Computed values

When the complex formed by substitutional Li on the Al site and an interstitial H atom in wurtzite aluminium nitride (charge 0, spin 1/2, about Cs symmetry, nucleus: Al with 4 N at 1.88 to 1.90 Å, 4.63 Å from the atom with the most spin, mean of 2 alike) is calculated with HSE (remark: the isotropic part lacks core polarization), the aluminum-27 A-tensor principal value closest to zero is -1.30 MHz, the intermediate-magnitude principal value of the ²⁷Al hyperfine tensor is -1.31 MHz and the principal ²⁷Al hyperfine coupling of largest magnitude is 2.31 MHz.

We ran HSE on the complex formed by substitutional N on the O site and an Al monovacancy in θ-aluminium oxide (C2/m) (charge -3, spin 1/2, on the Al site with 4 O at a mean 1.77 Å and the O site with 3 Al at a mean 1.83 Å, about Cs symmetry, nucleus: Al with 4 O at 1.75 to 1.78 Å, 4.25 Å from the atom with the most spin) (remark: the isotropic part lacks core polarization) and found that its aluminum-27 A-tensor principal value closest to zero is 5.17 MHz, its intermediate-magnitude principal value of the ²⁷Al hyperfine tensor is 5.26 MHz and its principal ²⁷Al hyperfine coupling of largest magnitude is 7.42 MHz.